trivalent carbon defect bonded to three silicon atoms near the interface of SiO2 on the polar faces of 4H-SiC, 0.8 Å into the 4H-SiC from interface 2, the C face, (000-1), of 4H-SiC against SiO2, total charge -1, reaction: C-H + H in a bond of the channel → bare C + H2 / HISS (remark: one path at one site in one model; the bonds that change differ from those named; an end point may not be fully relaxed; the reactants have a lower arrangement; the same calculation in HSE06 missed its lab check) / energy of the initial state relative to the neutral dangling bond alone, H2 in the gas and an electron at the conduction edge of 4H-SiC 0.90 eV